DFT results

| crystal | case | functional | remark | quadrupole coupling C_Q of ¹⁷O [MHz] | field-gradient asymmetry η |
|---|---|---|---|---|---|
| amorphous InGaZnO4 of low density (4.75 g/cm³) | O atom (bonded to 2 In and 1 Ga at 1.90 to 2.14 Å), defect-free, quenched sample 5 | r2SCAN | such values missed their lab check; a learned potential made the glass | 3.16 | 0.35 |